First-principles data

r2SCAN gives amorphous Si88B12 oxynitride with 55% N (remark: a learned potential made the glass) a static dielectric constant of 6.37. r2SCAN predicts that amorphous Si$_{0.64}$Ca$_{0.36}$O$_{0.534}$N$_{0.737}$ (remark: a learned potential made the glass) has a static dielectric constant of 10.7. r2SCAN+rVV10 predicts that amorphous Zr53Ta47 oxide (remark: a learned potential made the glass) has a density of 6.706 g/cm³, a Young's modulus of 110 GPa, a mean coordination of the cations of 6.12, a mean bond length of 2.062 Å and a formation energy of -3.34 eV/atom. a learned potential predicts that amorphous Ge$_{12}$Sb$_{15}$Te$_{9.5}$Se$_{63.5}$ has a density of 4.673 g/cm³ and a number density of 31.53 atoms/nm³. r2SCAN+rVV10 gives amorphous Sn54Zn25Ge16In5 oxide (remark: a learned potential made the glass) a density of 6.157 g/cm³, a Young's modulus of 119 GPa, a mean coordination of the cations of 5.36, a mean bond length of 2.026 Å and a formation energy of -1.72 eV/atom. r2SCAN with HSE06's shift gives amorphous (In$_{2}$O$_{3}$)$_{0.471}$(ZnO)$_{0.412}$(HfO$_{2}$)$_{0.118}$ (remark: a learned potential made the glass) a refractive index at 633 nm of 2.115. r2SCAN with HSE06's shift gives amorphous (Ga$_{2}$O$_{3}$)$_{0.481}$(GeO$_{2}$)$_{0.237}$(WO$_{3}$)$_{0.178}$(MgO)$_{0.104}$ (remark: a learned potential made the glass) a theoretical Tauc gap of 4.23 eV and a refractive index at 633 nm of 1.852. r2SCAN+D3 gives amorphous Si$_{12}$Sb$_{11}$Se$_{77}$ (remark: a learned potential made the glass) a formation energy of -0.158 eV/atom. r2SCAN predicts that amorphous Sn71In29 oxide (remark: a learned potential made the glass) has a static dielectric constant of 15.9. r2SCAN with HSE06's shift predicts that amorphous As20Se57Te23 (remark: a learned potential made the glass) has a refractive index at 1550 nm of 3.421. r2SCAN+rVV10 gives amorphous (Al$_{2}$O$_{3}$)$_{0.389}$(HfO$_{2}$)$_{0.542}$(TiO$_{2}$)$_{0.069}$ (remark: a learned potential made the glass) a density of 6.114 g/cm³, a Young's modulus of 152 GPa, a mean coordination of the cations of 5.35, a mean bond length of 1.954 Å and a formation energy of -3.43 eV/atom. r2SCAN with HSE06's shift predicts that amorphous Ge$_{22}$Si$_{8}$Te$_{63}$Se$_{7}$ (remark: a learned potential made the glass) has a refractive index at 1550 nm of 3.676.